[GFN1-xTB (tight binding)] ordered InP₀.₂₅As₀.₅Sb₀.₂₅ [P4̄m2]: lowest optical phonon frequency at Γ (imaginary shown as negative) = -25.85 cm⁻¹
[HSE06+D3(BJ)] HfSe₂ [R3̄m]: average volume per atom = 24 A^3/atom
[PBEsol] SnGeSi₄ [I4̄m2], (001) plane strained biaxially by -0.75%: calculated E_g^dir = 0.205 eV
[PET-OMat-S (machine-learned potential)] In₆AlP₅As₂ [R3m] (remark: without LO-TO splitting): highest-frequency Γ mode without LO–TO splitting = 416 cm⁻¹
[WC] MgSnBr₆ [R3̄]: calculated E_g^dir = 1.172 eV
[r2SCAN] In₂Al₄P₃Sb₃ [P3m1], (112̄0) plane strained biaxially by -1%: ε_zz (z normal to the (112̄0) plane) = 0.717 %
[rev-vdW-DF2] Zr₈Pt₂AgAu [I4/mmm] (remark: doubtful: it includes the strain energy of another functional's geometry): alloy formation enthalpy from the P4/mmm parent compounds Zr₄PtAg and Zr₄PtAu = -1.139 meV per atom
[r2SCAN] ordered Sr₀.₂₅Ca₀.₇₅S [P4/mmm], -0.75% [110] uniaxial strain: average volume per atom = 24 A^3/atom
[AM05] In₇Sn₂ [P3̄1m], (112̄0) plane strained biaxially by +1.6%: density of electronic states g(E) within roughly 0.2 eV on either side of the Fermi level = 0.449 states/eV per atom, strain energy = 3.149 meV per atom, average in-plane stress (tensile positive) = 1.290 GPa
[r2SCAN+rVV10] BiSb₃ [R3̄m]: average volume per atom = 32 A^3/atom
[HSE12s+SOC] PtAgZn₆ [P6̄m2]: calculated energy gap = 0.0 eV
[HSE06] Ag₂AcLaSe₄ [P2/m]: calculated E_g^dir = 2.879 eV, G_H = 10.47 GPa, E_Hill = 29.34 GPa, Poisson's ratio (Hill) = 0.401, longitudinal sound speed in the polycrystalline material = 3.033 km/s, S-wave velocity of the polycrystalline material = 1.233 km/s